DFT results

an isolated pair of neutral Ca and Br atoms, lowest electronic state found, relative to the separate atoms
functional: scalar-relativistic r2SCAN
remark: not checked against measurements
interaction energy (0.25 Å apart): 7675.3 eV
interaction energy (0.3 Å apart): 5002.8 eV
interaction energy (0.35 Å apart): 3456.9 eV
interaction energy (0.4 Å apart): 2484.2 eV
interaction energy (0.45 Å apart): 1764.4 eV
interaction energy (0.5 Å apart): 1272.0 eV

pristine AlN (10-10) facet, surface N atom (bonded to H and 3 Al; level with the adsorbate-free surface's top heavy atom; one of 2 alike) beside reacted H2O2 (split into O2 (on Al) and 2 × H (on N)), at a coverage of 1.08/nm²
functional: PBEsol ΔSCF on r2SCAN+rVV10 geometries
remark: its lab check passed, but had no case like this; other products may be lower
core-level N 1s binding energy (from the vacuum level of the adsorbate-free surface, calibrated to one measured line): 402.38 eV
core-level N 1s binding-energy shift (relative to the substrate's own line): 1.03 eV

gas-phase dissociative ionization e⁻ + Ni(EtCp)(OH) → Ni(EtCp)⁺ + OH + 2 e⁻
functional: ωB97M-V//ωB97X-D3(BJ)
remark: not checked against measurements; a ground state's spin is unsure
thermochemical threshold energy at 0 K: 10.70 eV

formerly bare MgO(100) after exchanging 2.8 O per nm² for Cl at 2 Cl per O, surface unit cell of 1.41 nm²
functional: r2SCAN+rVV10
remark: a rebuilt layer, which a real surface needn't reach
mean Bader charge before the modification (surface Mg bonded to 1 Cl of the added atoms): 1.74 e
mean Bader charge after the modification (surface Mg bonded to 1 Cl of the added atoms): 1.74 e
mean length of the intact back bonds to O before the modification (surface Mg bonded to 1 Cl of the added atoms): 2.096 Å
mean length of the intact back bonds to O after the modification (surface Mg bonded to 1 Cl of the added atoms): 2.093 Å

an SnS-type monolayer of SnS, at -4% biaxial strain, relaxed from a polar start
functional: r2SCAN+rVV10
remark: not checked against measurements
2D stress along the armchair axis (positive if tensile): -1.25 N/m
2D stress along the zigzag axis (positive if tensile): -2.51 N/m

amorphous Si3N4 functionalized with NH2 (4.3/nm²) and NH (4.3/nm²), etch step (*N)2(*NH)Si(NH2) + HF(g) + HF(g) → (*N)(*NH)SiF(NH2) + *NH + HF(g) (HF breaking the Si-N back bond (to *N), with a second HF as the proton's relay), Si site with initial Si-N bond lengths of 1.71, 1.71, 1.81 and 1.85 Å, cleavage of the 1.81 Å bond, 1.16 nm² surface cell
functional: HSE06-D3(BJ)//r2SCAN+rVV10
remark: not checked against measurements; a lower adsorbed state, with the proton already passed, may exist; a proton is already shared or passed in the adsorbed state; one patch of a glass that a learned potential made; one site of one small amorphous model; the surface is metastable, as it has a lower form
co-adsorption energy of both molecules before reaction (negative if bound): -1.61 eV

Ge (germanium) (space group Fd-3m), positive Frank partial dislocation, Burgers vector 1/3⟨111⟩, line along ⟨110⟩, fault plane (111), core structure: 5/7 ring, with every atom fourfold, dipole array with cores 20 Å apart
functional: DFT-r2SCAN
remark: not checked against measurements
lowest change in an atom's Voronoi volume from the bulk (at the core): -11.7 %
highest change in an atom's Voronoi volume from the bulk (at the core): 11.3 %

hexagonal Mg2Ni (space group P6222), r2SCAN structure
functional: PBEsol + Boltzmann transport with a constant mean free path
remark: not checked against measurements
transverse orbital magnetoresistance Δρ/ρ (averaged over three axes, with field times mean free path at 100 T nm): 7.1 %
transverse orbital magnetoresistance Δρ/ρ (averaged over three axes, with field times mean free path at 1000 T nm): 140 %
longitudinal orbital magnetoresistance Δρ/ρ (averaged over three axes, with field times mean free path at 100 T nm): 4.0 %
longitudinal orbital magnetoresistance Δρ/ρ (averaged over three axes, with field times mean free path at 1000 T nm): 55 %

cubic gallium arsenide, nearest-neighbor N_As–V_Ga pair, charge -2, spin 1/2, about C1 symmetry, nucleus: As with 4 Ga at 2.45 to 2.50 Å, 7.71 Å from the atom with the most spin
functional: PBEsol on HSE06 geometries
quadrupole coupling eQVzz/h of ⁷⁵As: 11.7 MHz
net spin on the atom (in its Voronoi cell): 0.034 electrons

S-site P in free-standing 1T-SnS2 single layer
functional: dielectric-dependent range-separated hybrid r2SCAN
remark: one charge is never the lowest in HSE06 (negative U); such values missed their lab check
transition level above valence band (+1/0): 1.69 eV
transition level below conduction band (+1/0): 1.89 eV
transition level relative to the vacuum level (+1/0): -6.33 eV
transition level above valence band (0/-1): 1.89 eV
transition level below conduction band (0/-1): 1.69 eV
transition level relative to the vacuum level (0/-1): -6.13 eV

hydroxylated m-ZrO2(-111) with 4.5 bridging OH/nm², reaction Ru(EtCp)(NC4H4) → Ru(NC4H4)* + EtCp* (Ru(EtCp)(NC4H4) = (ethylcyclopentadienyl)(pyrrolyl)ruthenium), 1.33 nm² surface unit cell
functional: optB88-vdW//r2SCAN+rVV10
remark: not checked against measurements
reaction energy (from the separated reactants to the adsorbed products): 1.03 eV

theta-copper dialuminide (space group I4/mcm), Ir_Al defect
functional: DFT-PBEsol
remark: not checked against measurements
change in formation energy at a hydrostatic volume change of -1.5%: -57 meV
change in formation energy at a hydrostatic volume change of +1.5%: 57 meV
change in formation energy at -2% biaxial strain in the (001) plane: 17 meV
change in formation energy at +2% biaxial strain in the (001) plane: -120 meV
change in formation energy at -1% strain under uniaxial stress along [100]: 2 meV
change in formation energy at +1% strain under uniaxial stress along [100]: -19 meV

HfCp2Cl2 adsorbed on TiN(111), with a full layer of O in the places of the next N, non-dissociative adsorption, θ = 1.08 nm⁻²
functional: rev-vdW-DF2
remark: not checked against measurements; an idealized termination; a bond of the surface opens
adsorption energy (negative if bound): -0.77 eV

gaseous MoCl4I, name: tetrachloroiodomolybdenum
functional: B2GP-PLYP-D3(BJ)//ωB97X-D3(BJ)
remark: not checked against measurements; probably a little low, as the bonds to iodine come out too short
vertical electron affinity: 3.52 eV

ruthenium at the Σ5 (210)[001] symmetric tilt grain boundary in fcc copper, Γ = 1/0.86 atoms/nm²
functional: DFT-PBEsol
remark: only its sign in r2SCAN was checked against measurements
Rice-Wang change in the work of separation per solute atom (negative if embrittling) (solute at its most stable site on either fracture surface): -0.04 eV

hydrogenated amorphous SiCN with 21 atomic percent hydrogen (simulated as Si46N32C26H28), reaction Si-H + NH3 → Si-NH2 + H2 of one molecule with one Si-H bond, at a representative 1.47 Å Si–H bond, with the attacked Si coordinated by 1 H, 2 N and 1 C, and the leaving H by 1 Si
functional: transition-state theory on r2SCAN+rVV10
remark: not checked against measurements; the glass is a bond-switching model; other bonds change too; this glass's gap and easiest reactions may be those of defects; the highest of 2 saddles; no tunnelling or back reaction
log10 of the rate constant in s⁻¹ (once the molecule is beside the bond, 400 °C): -0.8
log10 of the rate per bond in s⁻¹ (in equilibrium with the gas at 1 bar, 400 °C): -11.8
log10 of the rate constant in s⁻¹ (once the molecule is beside the bond, 900 °C): 4.8
log10 of the rate per bond in s⁻¹ (in equilibrium with the gas at 1 bar, 900 °C): -4.8

free pair of neutral argon and tantalum atoms, state: lowest found, energy reference: free atoms
functional: scalar-relativistic ωB97M-V
remark: not checked against measurements
interaction energy (0.7 Å apart): 576.2 eV
interaction energy (0.8 Å apart): 353.6 eV
interaction energy (0.9 Å apart): 221.3 eV

(101)-oriented α-cristobalite SiO2 with a single-silanol surface concentration of 4.9 × 10¹⁴ cm⁻², N atom (in Br2H2HfN; bonded to 2 H and Hf; accepting an H bond from O) of the adsorbed product of the step O-HfBr3* + NH3 → O-HfBr2(NH2)* + HBr (earlier: HfBr4 binds at O-H and loses Br as HBr), at a coverage of 0.61/nm²
functional: HSE06 ΔSCF on r2SCAN+rVV10 geometries
remark: not checked against measurements; the product may have lower forms
core-level N 1s binding-energy shift (relative to N bonded to 3 H in gaseous NH3): -1.59 eV

amorphous gallium zinc oxide with an atomic Ga:Zn ratio of 1:1, Zn atom (neighbours O at 1.98, 2.00, 2.05 and 2.16 Å; H at 1.76 Å; nearest metal Ga at 3.05 Å; 1.76 Å from the defect) at interstitial H (charge 0; as H on metal; nearest metals Zn at 1.8 Å, Ga at 2.6 Å, Ga at 2.7 Å, Ga at 2.8 Å and Ga at 2.9 Å)
functional: DFT-r2SCAN
remark: a learned potential made the glass; the isotropic part lacks core polarization; this form is never the stable one in HSE06
isotropic ⁶⁷Zn hyperfine coupling: -8.4 MHz
principal ⁶⁷Zn hyperfine value (smallest in size): -10.6 MHz
principal ⁶⁷Zn hyperfine value (middle in size): 10.6 MHz
principal ⁶⁷Zn hyperfine value (largest in size): -25.2 MHz

gas-phase dissociative electron attachment e⁻ + SiF2(OSiMe3) → SiF(OSiMe3)⁻ + F
functional: PBE0-D3(BJ)//ωB97X-D3(BJ)
remark: not checked against measurements
thermochemical threshold energy at 0 K: 4.39 eV

reactant complex of the gas-phase protolysis MoH2Cp2 + HCl → MoHCp2Cl + H2, singlet state
functional: ωB97M-V//ωB97X-D3(BJ)
remark: not checked against measurements
enthalpy at 298 K relative to the separated reactants: -32.4 kJ/mol

Re on Se's site in free-standing monolayer 2H-WSe2
functional: r2SCAN+rVV10+SOC
remark: such values missed their lab check
transition level above valence band (+1/0): -0.20 eV
transition level below conduction band (+1/0): 1.61 eV
transition level relative to the vacuum level (+1/0): -5.29 eV
transition level above valence band (0/-1): 1.20 eV
transition level below conduction band (0/-1): 0.22 eV
transition level relative to the vacuum level (0/-1): -3.89 eV

Si3Ge:Te (P-4m2, [Te] = 7.5×10²⁰ cm⁻³, 2.08% of Si sites), ordered alloy, periodic array of neutral dopants, site beside 2 Si and 2 Ge, at the undoped r2SCAN lattice, site symmetry mm2, no spin-orbit coupling
functional: TASK on r2SCAN geometries
remark: not checked against measurements; another form is close in energy, and other methods may prefer it
shift of the valence band edge on doping (aligned at the host's cores): -0.099 eV
spectral weight kept by the valence band edge: 97 %
share of the valence band edge on Te: 2.8 %
shift of the conduction band edge on doping (aligned at the host's cores): -0.115 eV
spectral weight kept by the conduction band edge: 96 %
share of the conduction band edge on Te: 4.0 %

an isolated pair of neutral Rh and W atoms, lowest electronic state found
functional: scalar-relativistic r2SCAN
energy of the next electron configuration found above the lowest (0.4 Å apart): 0.25 eV
energy of the next electron configuration found above the lowest (0.45 Å apart): 0.49 eV
energy of the next electron configuration found above the lowest (0.5 Å apart): 0.95 eV
energy of the next electron configuration found above the lowest (0.6 Å apart): 0.08 eV
energy of the next electron configuration found above the lowest (0.7 Å apart): 0.30 eV
energy of the next electron configuration found above the lowest (0.8 Å apart): 0.07 eV